- Zr2Ge3 [Cmcm], no spin: r2SCAN meta-GGA formation enthalpy -0.59 eV per atom
- ZrIrAl [Pnma]: r2SCAN meta-GGA formation enthalpy -1.02 eV per atom
- K40Cu8PtO16Se7 [I4/mmm]: HSEsol formation enthalpy -1.10 eV per atom
- MoVZn₂RbO₈ [C2/c]: r2SCAN meta-GGA formation enthalpy -2.13 eV per atom
- orthorhombic lithium thioindate: PBE0 formation enthalpy -1.09 eV per atom
- GdNaSi₂N₄ [I4̄]: r2SCAN meta-GGA formation enthalpy -1.32 eV per atom
- Ir₄Ru₄LaSr₂CsSi₄As₄ [P4/mmm]: r2SCAN meta-GGA formation enthalpy -0.83 eV per atom
- Ga₂AsTe [P3̄m1]: r²SCAN+rVV10 formation enthalpy -0.39 eV per atom
- Cu₃Ni₆Mg₄Ba₂ [R3̄m]: r2SCAN meta-GGA formation enthalpy -0.06 eV per atom
- TaTi₃FeO₁₀ [Fdd2]: r²SCAN+U formation enthalpy -3.00 eV per atom
- HfGe₂MoTe₃O₂F₁₆ [P1]: r²SCAN+rVV10 formation enthalpy -2.54 eV per atom
- AlNb₃Si₂Sb₃ [Pmmn]: r²SCAN+rVV10 formation enthalpy -0.45 eV per atom
- Cu₃Ni₂Ce [P6/mmm]: DFT (PBEsol) formation enthalpy -0.21 eV per atom
- UIn₆Bi₆Ba₁₄RaO₄₂ [R3̄]: r²SCANh formation enthalpy -2.26 eV per atom
- Mn2ZnN [Cmcm]: r2SCAN meta-GGA formation enthalpy -0.39 eV per atom
- ordered SiTe₁.₅Se₀.₅ [I4̄]: r2SCAN meta-GGA formation enthalpy -0.18 eV per atom